Task: estimate the EAM (force field) result for a (0 0 1)-oriented surface of monoclinic TaPd3 intermetallic (space group P21/m, monoclinic) (9.0 Å slab).
Answer: surface energy γ 1.39 J/m²